DFT (r2SCAN) gives the orthorhombic zirconium iron silicide ZrFeSi (101) surface (#62) (remark: on (101), next to Fe and Zr) an adsorption energy ΔE_ads of H2 dissociated into neighboring fragments, calculated with r2SCAN of -2.31 eV. r2SCAN+U gives monoclinic copper magnesium vanadium oxide CuMg2V2O8 (#14) (remark: the magnetic order is undecided) a magnetization M of 0.08 Bohr magnetons per atom. DFT (r2SCAN) gives Cu2ZnSiSe2S2 (Pmn21) a density ρ of 4.72 g/cm3, a signed distance to the hull of all other phases (positive above) of -1 meV per atom and a crystal binding energy relative to isolated atoms of 3.69 eV per atom. DFT (r2SCAN) predicts that the orthorhombic KNaBi2Ti4O12 (011) surface (#38) has a surface energy σ of 0.97 J m⁻².